DFT results

formula	functional	theoretical energy gap of PtSeS [eV]	theoretical energy gap of WSi2N4 [eV]
2D heterostructure WSi2N4/PtSeS	HSE06 with r²SCAN's spin-orbit shift	2.11	2.73